Simulation summary

the transition state of the gas-phase protolysis RhF6 + HN(CH3)2 → Rh(N(CH3)2)F5 + HF, doublet path; ωB97X-D3(BJ) (remark: spin-contaminated); incipient H–F bond distance 0.97 Å; H–F Mayer bond order (forming bond) 0.85
gas-phase TS for protolytic formation of W(OH)₄F₂ from W(OH)₃F₃ and H₂O with release of HF, singlet path; ωB97X-D3(BJ); incipient H–F bond distance 0.99 Å; H–F Mayer bond order (forming bond) 0.78